formula	case	method	remark	result
HfO₂ on SiO₂/Si(001)	O atom (bonded to 4 Hf at 2.11 to 2.33 Å; 1.9 Å into the amorphous HfO2 from the SiO2/HfO2 interface nearest the channel's upper face) in a stack	hybrid DFT (HSE06)	one small model of the interface	intrinsic-atomic-orbital (IAO) charge of O (ground state) -0.81 e
amorphous SiCN:H with a hydrogen content of 39 at.% (simulation cell Si₃₆N₂₂C₂₈H₅₄)	reaction Si-CH3 + HF → Si-F + CH4 of one molecule with one Si-CH3 bond, for a single Si–C bond of 1.87 Å chosen as representative, the attacked Si having 1 H and 3 C nearest neighbours and the leaving C having 3 H and 1 Si, at 105°, 113° and 114° to the bond	transition-state theory on r2SCAN+rVV10	not checked against measurements; the glass is a bond-switching model; no tunnelling or back reaction	log10 of the prefactor in s⁻¹ (including the zero-point term, 25 °C) 13.9; log10 of the rate constant in s⁻¹ (once the molecule is beside the bond, 400 °C) -1.8; log10 of the rate per bond in s⁻¹ (in equilibrium with the gas at 1 bar, 400 °C) -4.6; log10 of the prefactor in s⁻¹ (including the zero-point term, 400 °C) 13.2; log10 of the rate constant in s⁻¹ (once the molecule is beside the bond, 900 °C) 4.4; log10 of the rate per bond in s⁻¹ (in equilibrium with the gas at 1 bar, 900 °C) -0.1